DFT results

Q: What does HSE06 ΔSCF on r2SCAN+rVV10 geometries give for a C atom (in C2H8NSi; bonded to 3 H and N; C-N 1.50 Å) of reacted SiH3(NMe2) (split into C2H8NSi (on O and Zn) and H (on Ga)) on clean surface of InGaZnO4 in the amorphous phase (adsorbed at an areal density of 0.86/nm²) (remark: not checked against measurements; one small patch, and a learned potential made the glass; other products may be lower)?
A: The core-level C 1s binding-energy shift (relative to C bonded to 3 H and N in gaseous SiH3(NMe2)) is 0.37 eV.

Task: estimate the PBEsol ΔSCF on r2SCAN+rVV10 geometries result for a C atom (bonded to H, O and 2 C) of intact adsorbed iPrOH on pristine Rh(111) (adsorbed at an areal density of 1.01/nm²) (remark: not checked against measurements).
Answer: core-level C 1s binding-energy shift (relative to C bonded to H, O and 2 C in gaseous iPrOH, after adding the adsorbate-free surface's work function) -0.98 eV

Q: What does PBEsol ΔSCF on r2SCAN+rVV10 geometries give for a C atom (bonded to O and Mo; one of 5 alike) of intact adsorbed Mo(CO)6 on surface-hydroxylated m-HfO2(-111) (2.3 OH_t and 2.3 OH_br per nm²) (adsorbed at an areal density of 0.76/nm²) (remark: not checked against measurements; a bond of the surface opens)?
A: The core-level C 1s binding-energy shift (relative to C bonded to O and Mo in gaseous hexacarbonylmolybdenum) is -1.76 eV.

Task: estimate the HSE06 ΔSCF on r2SCAN+rVV10 geometries result for a C atom (in C5H9N2, which has no bond to the surface; bonded to 3 H and N; one of 2 alike) of reacted 1,3-dimethylimidazol-2-ylidene (turned into C5H9N2 (with H from the slab, with no bond to the surface)) on 4H-SiC(0001), with one OH on each top Si atom (coverage 1.02 per nm²) (remark: not checked against measurements; an idealized termination; other products may be lower).
Answer: core-level C 1s binding-energy shift (relative to C bonded to 3 H and N in gaseous IMe) 0.61 eV